MoO2Br2(ads) → MoO2Br(ads) + Br(ads) on the Mo(110) surface; rev-vdW-DF2 (remark: it probably has a faster way to split); molybdenum-bromine distance in the activated complex (bond being broken): 3.84 Å; magnitude of the imaginary vibrational wavenumber at the saddle point, slab kept rigid: 40 cm^-1; net Bader charge on the adsorbate in the activated complex: -2.41 e; E_ZPE(TS) − E_ZPE(IS): -0.01 eV
Li-atom interstitial in amorphous SiCN:H film material with hydrogen concentration of 21 at.%, charge state +1, E_F at midgap, averaged over the lowest-energy site of each cell; DD-PBE0 on r2SCAN geometries (remark: not checked against measurements; the glass is a bond-switching model; the guest binds to a flaw of the glass in some cells; the glass settled further in some cells); solution energy relative to a free Li atom: -2.82 eV
amorphous Ga-Zn oxide (Ga:Zn = 2:1), O atom (neighbours Ga at 1.84 Å (which has 4 O), Ga at 1.86 Å (3 O), Zn at 1.95 Å (4 O); 3.28 Å from the defect) at an O vacancy (charge +1; the missing O was bonded to 2 Ga and 1 Zn; nearest metals Ga at 1.9 Å, Zn at 2.0 Å, Ga at 2.2 Å, Ga at 3.2 Å and Ga at 3.5 Å); LAK on r2SCAN geometries (remark: a learned potential made the glass; this form is never the stable one in HSE06); s contribution to the local spin moment in the PAW sphere: 0.005 electrons; p-orbital spin population in the atom's PAW sphere: 0.046 electrons
CH3NC(CH3)NCH* dissociation to CH3NC(CH3)NC* + H* on the RhAl(110) surface exposing both Al and Rh; harmonic transition-state theory on rev-vdW-DF2 (remark: this method missed its lab check on barriers); decadic logarithm of the forward rate coefficient in s⁻¹ at 200 °C: 4.2; decadic logarithm of the forward rate coefficient in s⁻¹ at 300 °C: 5.8; decadic logarithm of the forward rate coefficient in s⁻¹ at 400 °C: 6.9; log10 of the reverse rate constant in s⁻¹ at 300 °C, per site at unit coverages: 4.2
Zr5Pb3Si (P6_3/mcm, no. 193), crystal structure from r2SCAN; r2SCAN + Boltzmann transport with a constant relaxation time (remark: this method missed its lab check on Hall coefficients for a constant mean free path; the mean Hall coefficient's sign depends on the scattering that is assumed); weak-field ordinary Hall coefficient at 295 K with the magnetic field along the a axis: -1.97 ×10⁻¹⁰ m³/C; initial slope dρ_H/dB of the ordinary Hall resistivity at 295 K for B ∥ c (negative if electron-like): 1.83 ×10⁻¹⁰ m³/C; ordinary R_H at 295 K (low-field limit, directional average, negative if electron-like): -0.704 ×10⁻¹⁰ m³/C
reaction CNH* → NH* + C* on Si-terminated ZrSi2(021) (axes c < a < b); r2SCAN+rVV10//rev-vdW-DF2 (remark: the same calculation in rev-vdW-DF2 missed its lab check); activation energy from the adsorbed reactant: 0.94 eV
Σ3 (11-1)//(-1-15) asymmetric tilt boundary about [1-10] in body-centered cubic tungsten; PBEsol+SOC + Landauer transport (remark: the same calculation in r2SCAN missed its lab check); specific resistance: 1.35 fΩ m²; average reflection probability R for electrons incident from the (11-1) grain: 51.3 %; average reflection probability R for electrons incident from the (-1-15) grain: 52.5 %; Landauer–Büttiker conductance per unit area: 0.3857 ×10¹⁵ S/m²
diamond-cubic Ge (Fd-3m), interstitial Ru, with the pure elements as reservoirs; r2SCAN with HSE06 band edges (remark: an unsure finite-size correction; a lower state may be missing; not checked against measurements); energy of defect formation with the Fermi level at the gap centre: 3.30 eV; equilibrium charge state for a mid-gap Fermi level: -1 e
amorphous InGaZnO4 of low density (5.24 g/cm³), O atom (bonded to 1 In, 1 Ga and 1 Zn; 3.67 Å from the defect) at an O vacancy holding two H (charge +2; as one H on metal and a hydroxyl; the missing O was bonded to 1 In, 1 Ga and 1 Zn; nearest metals Ga at 1.6 Å, Zn at 2.0 Å, Zn at 3.0 Å, In at 3.0 Å and In at 3.6 Å); DFT-r2SCAN (remark: not checked against measurements; a learned potential made the glass; without the cell's charged background, about 0.2 eV higher per unit of positive charge; with the core hole its sign may differ); initial-state oxygen 1s core-electron binding energy minus its mean value in the film without defects: 0.11 eV; change in the atom's initial-state O 1s binding energy on introducing the defect: 0.20 eV
a-GaZnO (Ga:Zn = 5:1), O atom (neighbours Ga at 1.77 Å (which has 4 O), Ga at 1.85 Å (4 O); 2.72 Å from the defect) at an O vacancy holding one H (charge 0; as H on metal; the missing O was bonded to 3 Ga; nearest metals Ga at 1.7 Å, Ga at 2.2 Å, Ga at 2.3 Å, Zn at 3.2 Å and Ga at 3.5 Å); LAK on r2SCAN geometries (remark: a learned potential made the glass; this form is never the stable one in HSE06); s contribution to the local spin moment in the PAW sphere: 0.003 electrons; p-orbital spin population in the atom's PAW sphere: 0.039 electrons
NiSi(111) (Pnma, no. 62), outer planes as cut: Ni/Si/Si/Ni at depths of 0.0/0.1/0.2/0.3 Å, axes: 5.2 × 3.4 × 5.6 Å; r2SCAN+rVV10//rev-vdW-DF2 (remark: not checked against measurements); surface formation energy: 2.34 J m-2
bare Cu(111) versus methylated amorphous SiO2 (a model of SiOCH), with 2.8 Si-CH3 and 1.4 OH per nm², initial uptake of TiBr4 after the inhibitor (dimethylamino)trimethylsilane (100 Pa; a full layer wherever it stays), precursor partial pressure 10 Pa; transition-state theory on r2SCAN+rVV10 (no better than guessing on published processes) (remark: this method missed its lab check on sticking probabilities; first steps on ideal surfaces, not a film's selectivity; one patch of a glass that a learned potential made; the limits are for a further step that takes 1 s or no time; the slab may have a lower form; this approach missed its lab check on selectivity; uptake on Cu(111) is rough); lower bound on the base-10 logarithm of the uptake rate on Cu(111) relative to SiOCH at 400 °C: 5.4; lower bound on the base-10 logarithm of the uptake rate on Cu(111) relative to SiOCH at 550 °C: 2.2; upper bound on log10 of the uptake-rate ratio, Cu(111) to SiOCH, at 400 °C: 7.7; upper bound on log10 of the uptake-rate ratio, Cu(111) to SiOCH, at 550 °C: 6.9
polar orthorhombic (Pca21) Hf0.5Zr0.5O2 with Al on 12.5% of the cation sites and F on 6.25% of the anion sites, no applied stress, one quasirandom Hf14Zr14Al4O60F4 supercell, lowest-energy route found for polarity inversion of 32 f.u., path unconstrained; r2SCAN+rVV10 (remark: not checked against measurements; a more distorted form of the stress-free polar phase is lower); transition-state energy for polarization switching, relative to the initial polar state: 40.9 meV per formula unit
NbF5 + H2O2 → Nb(OOH)F4 + HF (gas-phase protonolysis); transition-state theory with Eckart tunneling on PW6B95-D3(BJ)//ωB97X-D3(BJ) (remark: the same calculation in ωB97M-V missed its lab check on rates); log10(k_∞/cm³ molecule⁻¹ s⁻¹) at 100 °C: -17.7; log10(k_∞/cm³ molecule⁻¹ s⁻¹) at 200 °C: -16.9; log10(k_∞/cm³ molecule⁻¹ s⁻¹) at 300 °C: -16.3; log10(k_∞/cm³ molecule⁻¹ s⁻¹) at 400 °C: -15.9
tetragonal (P42/nmc) phase of Hf0.5Zr0.5O2 doped with Gd on 18.8% of cation sites, with 4.69% of the O sites vacant for charge compensation, no applied stress, one SQS realization with cell contents Hf13Zr13Gd6O61; HSE06 on r2SCAN+rVV10 geometries (remark: not checked against measurements; the tetragonal cell is distorted, and is tetragonal only on average; nearer to cubic than to tetragonal; 4f levels left out); calculated band-gap energy (counting any defect levels): 5.56 eV
Gd-doped anatase TiO2 with 1 Gd on the Ti sublattice and 1 H at interstitial sites per 8 f.u., energetically most favorable arrangement found, stress-free cell (P1), referred to ideal anatase axes with a ≤ b, mechanically clamped single-domain response at 0 K; r2SCAN+rVV10 with PBEsol's Born charges and ε∞ (remark: this method missed its lab check; the cell is polar, so this may be a frozen ferroelectric's response); smallest principal component of the static permittivity tensor: 24.0; intermediate principal static dielectric constant: 36.8; maximum principal static relative permittivity: 61.7
otherwise H-passivated (110) surface of Si, band of the bend of SiH bonded to three Si (2 modes per cell) at the reacting site after the step Si2H6(g) → Si2H5* + H* (at two bonded surface atoms (bare Si and bare Si)), A_cell = 1.3 nm²; rev-vdW-DF2 (remark: the product may have lower forms); harmonic vibrational frequency (intensity-weighted average): 612 cm^-1
gas-phase ion-pair dissociation e⁻ + CH2FCHF2 → CH2FCHF⁺ + F⁻ + e⁻, parent molecule: 1,1,2-trifluoroethane; PBE0-D3(BJ)//ωB97X-D3(BJ) (remark: not checked against measurements); thermochemical threshold E_th(0 K): 10.20 eV
gas-phase dissociation CuCp(CO)⁺ → Cu(CO)⁺ + Cp; ωB97M-V//ωB97X-D3(BJ) (remark: not checked against measurements); 0 K dissociation energy: 2.47 eV
Mn at the Σ17 (410)[001] symmetric tilt grain boundary in fcc Cu, replacing Cu, 1.26 solute atoms per nm²; DFT-PBEsol; magnetic moment of the Mn solute: 3.91 μ_B
amorphous In-Ga oxide (In:Ga = 1:5), In atom (bonded to 6 O; 3.95 Å from the defect) at interstitial H (charge +1; as a hydroxyl; nearest metals Ga at 2.4 Å, Ga at 2.5 Å, In at 2.7 Å, Ga at 2.8 Å and Ga at 3.0 Å); HSE06 on r2SCAN geometries (remark: such values missed their lab check, which had only other elements; a learned potential made the glass; the sign means little, as η is near 1); indium-115 quadrupolar coupling C_Q: 174 MHz
clean Co(0001), reaction Ru(tmm)(CO)3 → Ru(tmm)(CO)2* + CO* (Ru(tmm)(CO)3 = tricarbonyl(trimethylenemethane)ruthenium), slab cell with a surface area of 0.84 nm²; optB88-vdW//r2SCAN+rVV10 (remark: r2SCAN+rVV10 missed its lab check on barriers; the adsorbed molecule has a nearly broken bond); activation barrier from the adsorbed state: 0.32 eV
amorphous HfO2 with 6.7 OH per nm², Cl atom (bonded to Hf of the surface) of reacted SiCl4 (split into Cl3Si (on O) and Cl (on Hf)), coverage 0.84 per nm²; HSE06 ΔSCF on r2SCAN+rVV10 geometries (remark: not checked against measurements; one small patch, and a learned potential made the glass; other products may be lower); Cl 2p3/2 binding energy minus that of Cl bonded to Si in gaseous SiCl4: -4.52 eV
a-SiO2 with a surface OH coverage of 4.1 per nm², reaction O-H* + WCl5 → O-WCl4* + HCl at a full inhibitor layer of bis(dimethylamino)dimethylsilane (bound by SiMe2(NMe2)2 + H* → SiC4H12N* + C2H7N; 2.1 per nm²), A = 1.45 nm², P = 10 Pa; transition-state theory on rev-vdW-DF2//r2SCAN+rVV10 (remark: not checked against measurements; an unconfirmed saddle; one patch of a glass that a learned potential made; the slab has a lower form; with estimated vibrations); Arrhenius activation energy referenced to the adsorbed state at 400 °C: 1.19 eV; log10(k/s⁻¹) from the adsorbed state at 400 °C: 4.3; common logarithm of the rate coefficient for the reverse process (per second) at 400 °C: 11.6; log10 of the probability of reaction per gas-surface collision at 400 °C: -6.5
HF-modified GaN(0001) (5.7 HF adsorbed per nm², top Ga initially 75% OH-capped and 25% H2O-capped), removal of one surface atom as NH3(g), A = 1.05 nm² per surface cell; HSE06//r2SCAN+rVV10 (remark: not checked against measurements; a rebuilt layer, which a real surface needn't reach; an upper bound; the polar slab has an unscreened field; the starting surface has a lower form); ΔE_removal at the most favorable site found, with any ligands drawn from the surface: 1.88 eV
freestanding Hf0.5Zr0.5O2 membrane with (110) faces and 6 cation layers, derived from the tetragonal P42/nmc polymorph, indexed with a = 3.6 Å, b = 3.6 Å, c = 5.2 Å, Hf and Zr on alternating planes, each surface with 2 NH in place of O per 26 Å²; PBEsol on r2SCAN+rVV10 geometries (remark: not checked against measurements; it may have no barrier to the lower form; sensitive to the arrangement of H; only metastable); absolute vacuum-level difference between the two surfaces: 0.01 eV
a-InGaZnO (In:Ga:Zn = 1:2:1), O atom (bonded to 2 In and 2 Ga at 1.93 to 2.33 Å), undefected host, quenched structure no. 3; r2SCAN with semicore states (remark: such values missed their lab check; a learned potential made the glass; the sign means little, as η is near 1); NQCC C_Q for ¹⁷O: 1.99 MHz
Ni3Si (Pm-3m, no. 221), oxygen trapped by the nickel vacancy, O neighbouring 1 Si and 2 Ni, vacancy creation included, O from H2O precursor giving off H2, Ni removed to its elemental phase; r2SCAN+rVV10 on rescaled r2SCAN geometries (remark: not checked against measurements); solution energy without ZPE correction: 3.60 eV; energy of solution corrected for zero-point vibrations using r2SCAN frequencies: 3.37 eV
the gas-phase reaction BCl2(NEt2) → BCl(NEt2) + Cl; r2SCAN-D4//PBE0-D3(BJ) (remark: not checked against measurements); enthalpy of bond dissociation at 298 K: 488.8 kJ/mol
a-InGaZnO (In:Ga:Zn = 10:1:1), O atom (bonded to 4 In; 3.00 Å from the defect) at an O vacancy holding one H (charge +1; as H on metal; the missing O was bonded to 3 In; nearest metals In at 2.1 Å, In at 2.2 Å, In at 2.3 Å, In at 3.5 Å and In at 3.8 Å); HSE06 on r2SCAN geometries (remark: such values missed their lab check; a learned potential made the glass); NQCC C_Q for ¹⁷O: 2.00 MHz
a-InZnO (In:Zn = 1:1), O atom (bonded to 2 In and 2 Zn at 2.02 to 2.20 Å) (the higher in coupling of 2 such), undefected host, quenched structure no. 1; LAK on r2SCAN geometries (remark: such values missed their lab check; a learned potential made the glass); NQCC C_Q for ¹⁷O: -2.16 MHz
the reaction SiH3I* → SiH3* + I* on Ni-terminated δ-Ni2Si(100) (axes b < a < c); harmonic transition-state theory on optB88-vdW//rev-vdW-DF2 (remark: the same calculation in rev-vdW-DF2 missed its lab check on barriers; it probably has a faster way to split); decadic logarithm of the forward rate coefficient in s⁻¹ at 200 °C: 9.7; decadic logarithm of the forward rate coefficient in s⁻¹ at 300 °C: 10.3; decadic logarithm of the forward rate coefficient in s⁻¹ at 400 °C: 10.6; log10 of the reverse rate constant in s⁻¹ at 300 °C, per site at unit coverages: 3.5; log10 of the probability of reaction per surface impingement from the gas at 300 °C: 0.0